Computed values

monoclinic FeNiP₆ (No. 12), interstitial helium
functional: r2SCAN
remark: in a cell of 16 atoms
interstitial helium binding energy: -0.23 eV
volume change on inserting one He atom: 1.2 Å3

orthorhombic Sr₂ZnO₃ (No. 71), interstitial helium
functional: r2SCAN
remark: in a cell of 24 atoms
interstitial helium binding energy: -1.10 eV
volume change on inserting one He atom: 4.6 Å3